Compound; System; Functional; Remark; Result
monoclinic HfO2(-111) hydroxylated to 2.3 bridged and 2.3 terminal OH groups/nm²; "Hf atom (in C7H11HfN; bonded to N and 5 C, and to 4 O of the surface) of the adsorbed product of the step O-H* + O-Hf(C5H5)(NMe2)2* → (O)2Hf(C5H5)(NMe2)* + HNMe2 (earlier: HfCp(NMe2)3 binds at O-H and loses NMe2 as HNMe2), coverage 0.76 × 10¹⁴ cm⁻²"; PBEsol ΔSCF on r²SCAN+rVV10 geometries; "its lab check passed, but had no case like this; the product may have lower forms; less sure for a transition metal in a compound"; XPS chemical shift of Hf 4f7/2 from the substrate component -0.43 eV
α-cristobalite SiO2(101) surface with 4.9 single silanol groups per nm²; "Hf atom (in Cl3H2HfO3Ti; bonded to 3 O, and to 2 O of the surface) of the adsorbed product of the step Hf-O-H* + TiCl4 → Hf-O-TiCl3* + HCl (earlier: HfCl4 binds at O-H and loses Cl as HCl, then H2O replaces the grafted group's Cl with OH, releasing HCl (three times)), coverage 0.61 × 10¹⁴ cm⁻²"; HSE06 ΔSCF on r²SCAN+rVV10 geometries; "not checked against measurements; the product may have lower forms; less sure for a transition metal in a compound"; Hf 4f7/2 core-level shift with respect to Hf bound to 4 Cl atoms in gaseous HfCl4 -1.07 eV